Computed values

* H-decorated O vacancy near the interface of amorphous SiO₂ on amorphous InGaZnO₄ (interface model 2), 0.4 Å into the a-SiO₂ from interface 1: hybrid DFT (HSE06) (remark: one site in one model; the passivant doesn't stay bonded at the defect; includes a wider rearrangement of the stack; an unsure charge correction; its depth differs with its charge; this method missed its lab check) +3/+1 trap level above the valence band edge of amorphous InGaZnO₄ 1.99 eV